Simulation summary

r²SCAN+U+rVV10 predicts that K2MnBr2Cl2 [Immm] has an electron effective mass of 0.95 mₑ.

r2SCAN predicts that Sc4RuTe [P21/m] has a total magnetic moment per atom of 0.00 μB/atom.